{"compound": "ScNb2Mn3", "space_group": "P4/mmm", "method": "PBEsol", "elastic modulus C13 [GPa]": 92.65, "elastic modulus C33 [GPa]": 311.4, "elastic modulus C44 [GPa]": 46.02, "largest atomic spin magnetic moment [Bohr magnetons]": 0.608, "Poisson's ratio νH in the Hill approximation": 0.326, "longitudinal sound speed in the polycrystalline material [km/s]": 5.913}
{"compound": "TaCuZn2", "space_group": "P4/mmm", "method": "HSE06", "elastic modulus C13 [GPa]": 102.8, "elastic modulus C33 [GPa]": 161.7, "elastic modulus C44 [GPa]": 107.3, "Poisson's ratio νH in the Hill approximation": 0.283, "longitudinal sound speed in the polycrystalline material [km/s]": 4.575, "polycrystalline shear wave velocity [km/s]": 2.515}